{"formula": "β-Ga2O3 (C2/m) with Mo on 8.33% of the Ga sites (3.2×10²¹ cm⁻³)", "case": "periodic array of neutral dopants, site beside 6 O, at the undoped r2SCAN lattice, no spin-orbit coupling", "xc": "HSE06 on r2SCAN geometries", "remark": "not checked against measurements", "relative conduction band velocity at E_F assuming one electron per dopant (doped over undoped, with the dopant-array band-folding correction)": 0.91, "retained spectral weight (unfolded conduction band, at the level for 1 electron/dopant) [%]": 88, "Mo character of the conduction band at the Fermi level corresponding to one electron per dopant [%]": 5.9, "conduction-band character from the original atom on the dopant site before substitution, at the one-electron-per-dopant Fermi level [%]": 4.1}
{"formula": "3C-SiC (F-43m) with N on 0.926% of the C sites (4.5×10²⁰ cm⁻³)", "case": "periodic array of neutral dopants, at the undoped r2SCAN lattice, no spin-orbit coupling", "xc": "LAK on r2SCAN geometries", "remark": "not checked against measurements", "ratio of doped to pristine band group velocity at the Fermi level, with supercell folding corrected for": 1, "unfolded spectral weight at the Fermi level [%]": 94, "fraction of the band's weight on nitrogen at the Fermi surface [%]": 1.0, "projected weight of the undoped band on the atom to be replaced, at the Fermi surface [%]": 0.2}